{"compound": "gas-phase reaction SnH3(NEt2) → SnH2(NEt2) + H", "method": "a collision-limit estimate on CCSD(T)//PBE0-D3(BJ)", "remark": "not checked against measurements", "upper bound on log10(k∞/s⁻¹) at 200 °C": -16.6, "upper bound on log10(k∞/s⁻¹) at 300 °C": -10.8, "upper bound on log10(k∞/s⁻¹) at 400 °C": -6.7}
{"compound": "gas-phase reaction SnH3(NMe2) → SnH3 + NMe2", "method": "a collision-limit estimate on r²SCAN-D4//PBE0-D3(BJ)", "remark": "not checked against measurements", "upper bound on log10(k∞/s⁻¹) at 200 °C": -6.0, "upper bound on log10(k∞/s⁻¹) at 300 °C": -1.7, "upper bound on log10(k∞/s⁻¹) at 400 °C": 1.2}
{"compound": "gas-phase reaction Ge(OtBu)2 → Ge(OtBu) + OtBu", "method": "a collision-limit estimate on r²SCAN-D4//PBE0-D3(BJ)", "remark": "not checked against measurements", "upper bound on log10(k∞/s⁻¹) at 200 °C": -20.7, "upper bound on log10(k∞/s⁻¹) at 300 °C": -13.6, "upper bound on log10(k∞/s⁻¹) at 400 °C": -8.6}
{"compound": "gas-phase reaction [La(vinyl)3]2 → 2 La(vinyl)3", "method": "a collision-limit estimate on CCSD(T)//PBE0-D3(BJ)", "remark": "not checked against measurements", "upper bound on log10(k∞/s⁻¹) at 200 °C": -2.4, "upper bound on log10(k∞/s⁻¹) at 300 °C": 1.5, "upper bound on log10(k∞/s⁻¹) at 400 °C": 4.2}
{"compound": "gas-phase reaction CuCl(CNMe) → CuCl + CNMe", "system": "CNMe: methyl isocyanide", "method": "a collision-limit estimate on ωB97M-V//PBE0-D3(BJ)", "remark": "not checked against measurements; unsure, as CCSD(T) disagrees", "upper bound on log10(k∞/s⁻¹) at 200 °C": -4.5, "upper bound on log10(k∞/s⁻¹) at 300 °C": -0.6, "upper bound on log10(k∞/s⁻¹) at 400 °C": 2.1}
{"compound": "the gas-phase reaction TiCl3(OiPr) → TiCl2(OiPr) + Cl", "method": "a collision-limit estimate on r²SCAN-D4//PBE0-D3(BJ)", "remark": "not checked against measurements", "upper bound on log10(k∞/s⁻¹) at 200 °C": -28.8, "upper bound on log10(k∞/s⁻¹) at 300 °C": -20.8, "upper bound on log10(k∞/s⁻¹) at 400 °C": -15.1}
{"compound": "the gas-phase reaction AlH(NMe2)2 → Al(NMe2)2 + H", "method": "a collision-limit estimate on ωB97M(2)//PBE0-D3(BJ)", "remark": "not checked against measurements", "upper bound on log10(k∞/s⁻¹) at 200 °C": -23.6, "upper bound on log10(k∞/s⁻¹) at 300 °C": -16.6, "upper bound on log10(k∞/s⁻¹) at 400 °C": -11.6}
{"compound": "gas-phase reaction [In(SiH3)3]2 → 2 In(SiH3)3", "method": "a collision-limit estimate on ωB97M(2)//PBE0-D3(BJ)", "remark": "not checked against measurements", "upper bound on log10(k∞/s⁻¹) at 200 °C": 11.3, "upper bound on log10(k∞/s⁻¹) at 300 °C": 12.6}
{"compound": "gas-phase reaction Sc(acac)3 → Sc(acac)2 + acac", "system": "acac: acetylacetonato", "method": "a collision-limit estimate on r²SCAN-D4//PBE0-D3(BJ)", "remark": "not checked against measurements; the functionals disagree widely", "upper bound on log10(k∞/s⁻¹) at 200 °C": -26.2, "upper bound on log10(k∞/s⁻¹) at 300 °C": -18.0, "upper bound on log10(k∞/s⁻¹) at 400 °C": -12.2}
{"compound": "gas-phase reaction [InMe2I]2 → 2 InMe2I", "method": "a collision-limit estimate on ωB97M-V//PBE0-D3(BJ)", "remark": "not checked against measurements", "upper bound on log10(k∞/s⁻¹) at 200 °C": 6.5, "upper bound on log10(k∞/s⁻¹) at 300 °C": 8.7, "upper bound on log10(k∞/s⁻¹) at 400 °C": 10.3}
{"compound": "gas-phase reaction GeH2(NHMe2) → GeH2 + HNMe2", "method": "a collision-limit estimate on CCSD(T)//PBE0-D3(BJ)", "remark": "not checked against measurements", "upper bound on log10(k∞/s⁻¹) at 200 °C": 4.6, "upper bound on log10(k∞/s⁻¹) at 300 °C": 6.9, "upper bound on log10(k∞/s⁻¹) at 400 °C": 8.4}
{"compound": "gas-phase reaction As(OiPr)3 → As(OiPr)2 + OiPr", "method": "a collision-limit estimate on ωB97M-V//PBE0-D3(BJ)", "remark": "not checked against measurements", "upper bound on log10(k∞/s⁻¹) at 200 °C": -16.1, "upper bound on log10(k∞/s⁻¹) at 300 °C": -9.7, "upper bound on log10(k∞/s⁻¹) at 400 °C": -5.3}
{"compound": "the gas-phase reaction Ru(CO)4(NH3) → Ru(CO)3(NH3) + CO", "method": "a collision-limit estimate on ωB97M-V//PBE0-D3(BJ)", "remark": "not checked against measurements", "upper bound on log10(k∞/s⁻¹) at 200 °C": 6.5, "upper bound on log10(k∞/s⁻¹) at 300 °C": 8.5, "upper bound on log10(k∞/s⁻¹) at 400 °C": 9.9}
{"compound": "gas-phase reaction HfCl3(OiPr) → HfCl2(OiPr) + Cl", "method": "a collision-limit estimate on PBE0-D3(BJ)", "remark": "not checked against measurements", "upper bound on log10(k∞/s⁻¹) at 200 °C": -39.0, "upper bound on log10(k∞/s⁻¹) at 300 °C": -29.3, "upper bound on log10(k∞/s⁻¹) at 400 °C": -22.5}
{"compound": "gas-phase reaction TaCl4(OEt) → TaCl3(OEt) + Cl", "method": "a collision-limit estimate on PBE0-D3(BJ)", "remark": "not checked against measurements", "upper bound on log10(k∞/s⁻¹) at 200 °C": -24.6, "upper bound on log10(k∞/s⁻¹) at 300 °C": -17.3, "upper bound on log10(k∞/s⁻¹) at 400 °C": -12.3}
{"compound": "gas-phase reaction AlH2(SH) → AlH2 + SH", "method": "a collision-limit estimate on ωB97M(2)//PBE0-D3(BJ)", "remark": "not checked against measurements", "upper bound on log10(k∞/s⁻¹) at 200 °C": -27.7, "upper bound on log10(k∞/s⁻¹) at 300 °C": -19.8, "upper bound on log10(k∞/s⁻¹) at 400 °C": -14.4}
{"compound": "the gas-phase reaction BF3(PMe3) → BF3 + PMe3", "method": "a collision-limit estimate on ωB97M(2)//PBE0-D3(BJ)", "remark": "not checked against measurements", "upper bound on log10(k∞/s⁻¹) at 200 °C": 11.1, "upper bound on log10(k∞/s⁻¹) at 300 °C": 12.3, "upper bound on log10(k∞/s⁻¹) at 400 °C": 13.1}
{"compound": "gas-phase reaction CaEt2 → CaEt + Et", "method": "a collision-limit estimate on ωB97M-V//PBE0-D3(BJ)", "remark": "not checked against measurements", "upper bound on log10(k∞/s⁻¹) at 200 °C": -2.4, "upper bound on log10(k∞/s⁻¹) at 300 °C": 1.3, "upper bound on log10(k∞/s⁻¹) at 400 °C": 3.9}
{"compound": "gas-phase reaction Si(CF3)Cl3 → Si(CF3)Cl2 + Cl", "method": "a collision-limit estimate on PBE0-D3(BJ)", "remark": "not checked against measurements", "upper bound on log10(k∞/s⁻¹) at 200 °C": -31.8, "upper bound on log10(k∞/s⁻¹) at 300 °C": -23.2, "upper bound on log10(k∞/s⁻¹) at 400 °C": -17.1}
{"compound": "gas-phase reaction InH2(NH2) → InH2 + NH2", "method": "a collision-limit estimate on CCSD(T)//PBE0-D3(BJ)", "remark": "not checked against measurements", "upper bound on log10(k∞/s⁻¹) at 200 °C": -18.2, "upper bound on log10(k∞/s⁻¹) at 300 °C": -12.0, "upper bound on log10(k∞/s⁻¹) at 400 °C": -7.7}
{"compound": "gas-phase reaction SiF3(NEtMe) → SiF2(NEtMe) + F", "method": "a collision-limit estimate on ωB97M(2)//PBE0-D3(BJ)", "remark": "not checked against measurements", "upper bound on log10(k∞/s⁻¹) at 200 °C": -56.8, "upper bound on log10(k∞/s⁻¹) at 300 °C": -43.8, "upper bound on log10(k∞/s⁻¹) at 400 °C": -34.7}
{"compound": "gas-phase reaction Rh(acac)(cod) → Rh(cod) + acac", "system": "acac: acetylacetonato, cod: 1,5-cyclooctadiene", "method": "a collision-limit estimate on ωB97M-V//PBE0-D3(BJ)", "remark": "not checked against measurements", "upper bound on log10(k∞/s⁻¹) at 200 °C": -24.4, "upper bound on log10(k∞/s⁻¹) at 300 °C": -16.3, "upper bound on log10(k∞/s⁻¹) at 400 °C": -10.6}
{"compound": "gas-phase reaction WF6(PMe3) → WF6 + PMe3", "method": "a collision-limit estimate on CCSD(T)//PBE0-D3(BJ)", "remark": "not checked against measurements; at the collision or kT/h limit", "upper bound on log10(k∞/s⁻¹) at 400 °C": 13.1}
{"compound": "the gas-phase reaction GeMe3Br → GeMe2Br + Me", "method": "a collision-limit estimate on PBE0-D3(BJ)", "remark": "not checked against measurements", "upper bound on log10(k∞/s⁻¹) at 200 °C": -16.7, "upper bound on log10(k∞/s⁻¹) at 300 °C": -10.5, "upper bound on log10(k∞/s⁻¹) at 400 °C": -6.1}
{"compound": "gas-phase reaction BH2(OEt) → BH2 + OEt", "method": "a collision-limit estimate on ωB97M-V//PBE0-D3(BJ)", "remark": "not checked against measurements", "upper bound on log10(k∞/s⁻¹) at 200 °C": -45.7, "upper bound on log10(k∞/s⁻¹) at 300 °C": -34.4, "upper bound on log10(k∞/s⁻¹) at 400 °C": -26.4}
{"compound": "gas-phase reaction Ir(allyl)(cod) → Ir(allyl) + cod", "system": "cod: 1,5-cyclooctadiene", "method": "a collision-limit estimate on ωB97M(2)//PBE0-D3(BJ)", "remark": "not checked against measurements", "upper bound on log10(k∞/s⁻¹) at 200 °C": -24.8, "upper bound on log10(k∞/s⁻¹) at 300 °C": -17.0, "upper bound on log10(k∞/s⁻¹) at 400 °C": -11.5}
{"compound": "the gas-phase reaction GeH3(OtBu) → GeH3 + OtBu", "method": "a collision-limit estimate on r²SCAN-D4//PBE0-D3(BJ)", "remark": "not checked against measurements", "upper bound on log10(k∞/s⁻¹) at 200 °C": -18.8, "upper bound on log10(k∞/s⁻¹) at 300 °C": -12.3, "upper bound on log10(k∞/s⁻¹) at 400 °C": -7.8}
{"compound": "gas-phase reaction SbCl3(SMe2) → SbCl3 + Me2S", "method": "a collision-limit estimate on ωB97M(2)//PBE0-D3(BJ)", "remark": "not checked against measurements; at the collision or kT/h limit", "upper bound on log10(k∞/s⁻¹) at 200 °C": 13.0}
{"compound": "the gas-phase reaction [Mg(vinyl)2]2 → 2 Mg(vinyl)2", "method": "a collision-limit estimate on ωB97M-V//PBE0-D3(BJ)", "remark": "not checked against measurements", "upper bound on log10(k∞/s⁻¹) at 200 °C": 4.6, "upper bound on log10(k∞/s⁻¹) at 300 °C": 7.2, "upper bound on log10(k∞/s⁻¹) at 400 °C": 9.1}
{"compound": "gas-phase reaction In(acac)3 → In(acac)2 + acac", "system": "acac: acetylacetonato", "method": "a collision-limit estimate on ωB97M(2)//PBE0-D3(BJ)", "remark": "not checked against measurements", "upper bound on log10(k∞/s⁻¹) at 200 °C": -19.9, "upper bound on log10(k∞/s⁻¹) at 300 °C": -12.7, "upper bound on log10(k∞/s⁻¹) at 400 °C": -7.6}
{"compound": "gas-phase reaction V(tBu)4 → V(tBu)3 + tBu", "method": "a collision-limit estimate on ωB97M-V//PBE0-D3(BJ)", "remark": "not checked against measurements", "upper bound on log10(k∞/s⁻¹) at 200 °C": 6.4, "upper bound on log10(k∞/s⁻¹) at 300 °C": 9.0, "upper bound on log10(k∞/s⁻¹) at 400 °C": 10.7}
{"compound": "gas-phase reaction SnH2(PH3) → SnH2 + PH3", "method": "a collision-limit estimate on ωB97M(2)//PBE0-D3(BJ)", "remark": "not checked against measurements", "upper bound on log10(k∞/s⁻¹) at 200 °C": 9.4, "upper bound on log10(k∞/s⁻¹) at 300 °C": 10.6, "upper bound on log10(k∞/s⁻¹) at 400 °C": 11.3}